Calculations on Rh2SnSb in Pmc21 with r2SCAN+rVV10 yield a minimum plasma frequency over all directions of 2.66 eV, a maximum plasma frequency over all directions of 4.74 eV, an intraband plasma frequency for a-axis polarisation of 4.74 eV, a b-axis plasma energy ħω_p of 2.83 eV, an ωp,c of 2.66 eV and a √⟨v_F²⟩ of 7.30 10⁵ m/s. With r2SCAN, we obtain for TeZr3 in I-4 a minimum plasma frequency over all directions of 1.20 eV, a maximum plasma frequency over all directions of 1.43 eV, an intraband plasma frequency for a-axis polarisation of 1.43 eV, a b-axis plasma energy ħω_p of 1.43 eV, an ωp,c of 1.20 eV and a √⟨v_F²⟩ of 1.54 10⁵ m/s.